DFT results

Compound, Space group, System, Theory, Result, measured
KBi7Cu7RuO8Se8, Pm, -, r²SCAN, crystal density 8.06 g/cm3; formation energy with respect to competing phases 38 meV per atom; atomization energy per atom 3.65 eV/atom, -
AcPtGa3, I4mm, -, r²SCAN, crystal density 9.99 g/cm3; formation energy with respect to competing phases 6 meV per atom; atomization energy per atom 4.42 eV/atom; N(EF) 0.42 per eV per atom, -
SrGa2Te4, I422, -, r2SCAN+rVV10, crystal density 5.38 g/cm3; formation energy with respect to competing phases 11 meV per atom; atomization energy per atom 3.44 eV/atom, -
Ag8CuV7F48, C2/m, -, r²SCAN, crystal density 3.86 g/cm3; formation energy with respect to competing phases 23 meV per atom; atomization energy per atom 3.99 eV/atom; N(EF) 0.00 per eV per atom, -
YNi4Zn, F-43m, -, r²SCAN, crystal density 8.05 g/cm3; formation energy with respect to competing phases 16 meV per atom; atomization energy per atom 4.37 eV/atom; N(EF) 0.62 per eV per atom, -
LiCo6Ni4, P-3m1, -, r²SCAN, crystal density 8.37 g/cm3; formation energy with respect to competing phases 39 meV per atom; atomization energy per atom 4.40 eV/atom; N(EF) 0.68 per eV per atom, -
NiAs-type TiSb, P63/mmc, -, r²SCAN, crystal density 6.39 g/cm3; formation energy with respect to competing phases -54 meV per atom; atomization energy per atom 4.18 eV/atom; N(EF) 0.77 per eV per atom, -
HfTaOs2, Fm-3m, -, r2SCAN+rVV10, crystal density 18.86 g/cm3; formation energy with respect to competing phases 74 meV per atom; atomization energy per atom 8.56 eV/atom; N(EF) 0.73 per eV per atom, -
PtSi2, Fm-3m, -, r²SCAN, crystal density 8.71 g/cm3; atomization energy per atom 5.43 eV/atom; N(EF) 0.246 per eV per atom, -
Na2LuBiTe4, R-3m, -, r2SCAN+rVV10, crystal density 6.27 g/cm3; formation energy with respect to competing phases 3 meV per atom; atomization energy per atom 3.49 eV/atom, -
CuAl3Si2O10, Pca21, no spin, r²SCAN, crystal density 3.48 g/cm3; atomization energy per atom 5.99 eV/atom, -
Ga7Se10, I-4, -, r2SCAN+rVV10, crystal density 5.00 g/cm3; formation energy with respect to competing phases 57 meV per atom; atomization energy per atom 3.47 eV/atom, -
NaNi2CoO6, P2/m, -, r2SCAN+U+rVV10, crystal density 4.49 g/cm3; formation energy with respect to competing phases 43 meV per atom, -
CsTb7Ni4Cu12Si14Sb2, P4/mmm, -, r²SCAN, crystal density 7.08 g/cm3; formation energy with respect to competing phases 16 meV per atom; N(EF) 0.32 per eV per atom, -
Ta6Au3N2, C2/m, -, r²SCAN, crystal density 16.70 g/cm3; formation energy with respect to competing phases 66 meV per atom; atomization energy per atom 6.70 eV/atom; N(EF) 0.59 per eV per atom, -
WAsS, R-3m, -, vdW-DF-cx, crystal density 8.80 g/cm3; formation energy with respect to competing phases 134 meV per atom, -
BaHfTe3, Cmcm, -, r²SCAN, crystal density 6.85 g/cm3; formation energy with respect to competing phases 44 meV per atom; atomization energy per atom 4.45 eV/atom; N(EF) 0.01 per eV per atom, -
Al15WO24, R32, -, r²SCAN, crystal density 4.64 g/cm3; formation energy with respect to competing phases 59 meV per atom; atomization energy per atom 6.41 eV/atom, -
thortveitite-type Mg2As2O7, -, -, r²SCAN, crystal density 3.97 g/cm3; formation energy with respect to competing phases -3 meV per atom; atomization energy per atom 4.69 eV/atom, "density = 3.982 g/cm³ (thortveitite type, directly measured density)"
Nb4C3, Pm-3m, -, r²SCAN, crystal density 7.69 g/cm3; atomization energy per atom 7.44 eV/atom; N(EF) 0.605 per eV per atom, -
Sc3ZrCo2Ga2, Pn-3m, -, r²SCAN, crystal density 5.72 g/cm3; formation energy with respect to competing phases 34 meV per atom; atomization energy per atom 4.61 eV/atom; N(EF) 0.34 per eV per atom, -
Ru3ZnAl5, Fdd2, -, r²SCAN, crystal density 6.78 g/cm3; formation energy with respect to competing phases 63 meV per atom; atomization energy per atom 4.88 eV/atom; N(EF) 0.47 per eV per atom, -
Ba2Gd2Co6B6Br, I4/mmm, -, r²SCAN, crystal density 7.13 g/cm3; formation energy with respect to competing phases 27 meV per atom; atomization energy per atom 5.21 eV/atom; N(EF) 0.40 per eV per atom, -
Mg7MnScGa8Al7O32, P1, -, r²SCAN, crystal density 4.60 g/cm3; formation energy with respect to competing phases 19 meV per atom; atomization energy per atom 5.62 eV/atom, -